In2 Pd1 Sn4 Sr2(101) surface (I4/mmm, tetragonal), 11.4 Å thick by DFT-HSE06 => calculated band gap 0.00 eV
Ni4 Si1(110) surface (I4/m, tetragonal), 15.3 Å thick by DFT-PBEsol => calculated band gap 0.00 eV